Calculations on Cd1 Mo1 O6 Te1 in P-421m (+1.2% biaxial strain in the (001) plane) with HSE06@PBE yield a calculated band gap of 4.60 eV. In experiments on unstrained Cd1 Mo1 O6 Te1 (tetragonal, P-421m), the band gap is 3.59 eV.
Calculations on Fe2CoCu in P2/m (on the lattice of Fe2CoPd) with DFT-PBE yield a calculated band gap of 0.00 eV.